Calculated properties

ZnEt2 adsorbed on bare α-MoO3(010), molecularly adsorbed at 0.77 per nm² by r2SCAN+rVV10 (remark: the program warned about an electronic state; the gap nearly closes, so it's sensitive to the cell and method; at best metastable, as a reacted form is lower in r2SCAN+rVV10) → net charge of the adsorbed species by Bader partitioning 0.88 e, adsorption-induced vacuum level shift -1.20 eV, adsorbate spin magnetic moment from Hirshfeld partitioning (absolute value) 0.96 μB
non-crystalline Si$_3$N$_4$ with 4.3 surface NH$_2$ and 4.3 surface NH per square nanometer, reaction N-H* + Hf(MeCp)2Me2 → N-Hf(MeCp)2Me* + CH4 (Hf(MeCp)2Me2 = dimethylbis(methylcyclopentadienyl)hafnium), lateral cell area 2.33 nm², under 10 Pa of gas by transition-state theory on HSE06-D3(BJ)//r2SCAN+rVV10 (remark: r2SCAN+rVV10 missed its lab check on sticking probabilities; its edge-sharing tetrahedra may be unusually reactive; one patch of a glass that a learned potential made; the slab has a lower form) → log10 of net reaction events per site per second at 150 °C, disregarding competing reactions -3.3, log10 of net reaction events per site per second at 250 °C, disregarding competing reactions -3.3, log10 of net reaction events per site per second at 350 °C, disregarding competing reactions -3.3, log10 of net reaction events per site per second at 450 °C, disregarding competing reactions -3.2
2×2 adatom structure of clean Ge(111), reaction PH3(g) → PH2* + H* (dissociative adsorption; PH2 goes to the Ge rest atom and H to the Ge adatom) at an adatom and the nearest rest atom (bare Ge and bare Ge), 1.66 nm² supercell by RPBE//r2SCAN+rVV10 (remark: not checked against measurements) → pre-reaction adsorption energy, negative when bound 0.33 eV, product energy referenced to the separated reactants -0.27 eV
reaction MoCp2* + O* → Mo(cyclo[CCHCHCHCH])(Cp)* + OH* on Mo(110) by harmonic transition-state theory on optB88-vdW//rev-vdW-DF2 (remark: the same calculation in rev-vdW-DF2 missed its lab check on barriers) → log₁₀(k$_1$/s⁻¹), forward step, per site with θ = 1 for each adsorbed reactant, T = 200 °C -2.5, log₁₀(k$_1$/s⁻¹), forward step, per site with θ = 1 for each adsorbed reactant, T = 300 °C 0.2, log₁₀(k$_1$/s⁻¹), forward step, per site with θ = 1 for each adsorbed reactant, T = 400 °C 2.1, log10 of the reverse rate constant in s⁻¹ at 300 °C, per site at unit coverages 4.1
bare α-Al2O3(0001), etch step Cl2(g) → Cl (on 1 Al) + Cl (on 1 O) (Cl2 breaking its Cl-Cl bond), 1.37 nm² cell by r2SCAN+rVV10 (remark: not checked against measurements) → activation energy from the adsorbed state 0.40 eV, E$_{TS}$ − E$_{separated}$ reactants -0.27 eV, reverse activation energy 0.69 eV
RuCp2 adsorbed on hydroxylated monoclinic HfO2(001), with 7.6 bridging OH per nm², molecularly adsorbed at 0.95 per nm² by RPA+rSE@PBEsol//r2SCAN+rVV10 (remark: not checked against measurements) → binding energy to the surface (negative if bound) -0.71 eV
copper (Fm-3m), interstitial hydrogen atom at an extrinsic-type stacking fault lying in the (111) plane by r2SCAN → Bader charge of H at the lowest-energy site in the fault -0.28 e, shortest interatomic distance from H at its lowest-energy position in the fault 1.824 Å, Q$_{Bader}$(H), far from the fault -0.28 e, distance between H and its closest neighboring atom, far from the fault 1.827 Å, relaxation volume far from the fault 2.8 Å³
α-quartz GeO2 (P3121), interstitial W by r2SCAN with HSE06 band edges (remark: a lower state may be missing; an unsure finite-size correction) → E$_{ZPL}$ (electron capture, initial charge +4) 3.31 eV, reorganization energy for electron capture by the q = +4 defect 1.07 eV, emission linewidth at 300 K for electron capture by the +4 charge state 0.63 eV